Simulation summary

ZrRuTe (F-43m) | GGA-PBEsol | directionally averaged hole effective mass (harmonic mean): 0.701 m_0 | isotropic shear modulus μ (Hill approximation): 66.52 GPa | VRH Young's modulus: 174.6 GPa | elastic constant C11: 248.9 GPa | elastic constant C12: 108.8 GPa